Computed values

* Pt6SbAsTe2 in #160: phonons alone in PBEsol, at 300 K, with spin-orbit coupling phonon-limited resistivity at 300 K, with spin-orbit coupling 25.33 μΩ cm, mean free path of electrons at 300 K, with spin-orbit coupling 7.2 nm
* Ti5HgB8 in #187: phonons alone in PBEsol, at 300 K, with spin-orbit coupling phonon-limited resistivity at 300 K, with spin-orbit coupling 12.37 μΩ cm, mean free path of electrons at 300 K, with spin-orbit coupling 20.8 nm